Computed values

According to SOGGA, Sc$_{2}$CoGa (110) (Fm-3m) (9.0 Å slab) (remark: not the ground state) has a total magnetic moment per atom of 0.00 μB/atom.
At the PBEsol+SOC level, CrMnAl$_{2}$ (110) (P4mm) (4.1 Å slab) shows a total magnetic moment per atom of 0.11 μB/atom.
At the DFT (PBEsol) level, Ru$_{2}$CoCuAl$_{4}$ (P4mm) shows a total magnetic moment per atom of 0.03 μB/atom.
According to DFT (PBEsol), trigonal RbNiInCl6 (11-20) (P312, #149) (t_film = 12.7 Å) has a total magnetic moment per atom of 0.22 μB/atom.
According to hybrid DFT (HSE06), Co$_{2}$CuAl$_{3}$ (110) (P4/mmm) (4.0 Å slab) has a total magnetic moment per atom of 0.54 μB/atom.
According to DFT (r2SCAN), CoPtNi$_{5}$ (R3m) has a total magnetic moment per atom of 0.83 μB/atom.
At the r²SCAN+rVV10 level, FeNi$_{5}$ (110) (P4/mmm) (5.2 Å slab) shows a total magnetic moment per atom of 1.16 μB/atom.
According to SOGGA11, Cu4CrFeSi2Se8 (Amm2) has a total magnetic moment per atom of 0.49 μB/atom.
According to DFT (r2SCAN), BaVAs$_{2}$O$_{8}$ (100) (C2/m) (12.3 Å slab) has a total magnetic moment per atom of 0.03 μB/atom.
At the hybrid DFT (HSE06) level, the (11-20) surface of Cr2SbTe6 (P-31m) (10.5 Å film) (remark: not the ground state) shows a total magnetic moment per atom of 0.52 μB/atom.
At the DFT (r2SCAN) level, Mn$_{2}$Fe$_{3}$Pt$_{2}$Ni$_{3}$ (110) (P4mm) (5.5 Å slab) (remark: not the ground state) shows a total magnetic moment per atom of 2.09 μB/atom.
According to DFT (PBEsol), Ta$_{2}$CrMo$_{2}$Fe (C2/m) has a total magnetic moment per atom of 0.35 μB/atom.
According to WC, FeB (001) (Pnma) (7.9 Å slab) has a total magnetic moment per atom of 0.79 μB/atom.
At the hybrid DFT (HSE06) level, SrCoSeO$_{6}$ (11-20) (P312) (9.7 Å slab) shows a total magnetic moment per atom of 0.22 μB/atom.
According to WC, MnFe$_{2}$ (001) (Fmmm) (11.9 Å slab) has a total magnetic moment per atom of 1.69 μB/atom.
According to DFT (r2SCAN), a (100) film of MnCo4Ni4 (about 11 Å thick (on the ordered crystal's own axes)) has a total magnetic moment per atom of 1.56 μB/atom.